BiMgO3 [R3]; r2SCAN meta-GGA; G 59 GPa; modulus of elasticity in tension 152 GPa
BaAg4Ga2 [Cmmm]; r2SCAN meta-GGA; G 24 GPa; modulus of elasticity in tension 65 GPa
Pd2TiIn [Fm-3m]; r2SCAN meta-GGA; G 32 GPa; modulus of elasticity in tension 90 GPa
ScTi9N9 [P-1]; r2SCAN meta-GGA; G 171 GPa; modulus of elasticity in tension 421 GPa
Ti2CuSb3 [P-4m2]; r2SCAN+rVV10; G 56 GPa; modulus of elasticity in tension 143 GPa
PrScS3 [Pnma]; r2SCAN+rVV10; G 40 GPa; modulus of elasticity in tension 104 GPa
CuGa2AsTe2 [I-4m2]; r2SCAN+rVV10; G 33 GPa; modulus of elasticity in tension 84 GPa
TiFe6Al6 [Immm]; r2SCAN meta-GGA; G 96 GPa; modulus of elasticity in tension 233 GPa
Cr3Ir7 [Amm2]; r2SCAN meta-GGA; G 171 GPa; modulus of elasticity in tension 425 GPa
Al5Sb3Te3 [Pmm2]; r2SCAN meta-GGA; G 23 GPa; modulus of elasticity in tension 57 GPa
Li2CdGe [Fm-3m]; r2SCAN+rVV10; G 18 GPa; modulus of elasticity in tension 48 GPa
CuNiV4O12 [P-1]; r2SCAN+U; G 38 GPa; modulus of elasticity in tension 93 GPa
In2S3 [I41md]; r2SCAN+rVV10; G 12 GPa; modulus of elasticity in tension 30 GPa
LaSc4Ag5 [P4/mmm]; r2SCAN meta-GGA; G 31 GPa; modulus of elasticity in tension 82 GPa
Y3Zr2N4 [C2/m]; r2SCAN meta-GGA; G 111 GPa; modulus of elasticity in tension 270 GPa
Y3Ni4Ga4 [I-43m]; r2SCAN meta-GGA; G 38 GPa; modulus of elasticity in tension 103 GPa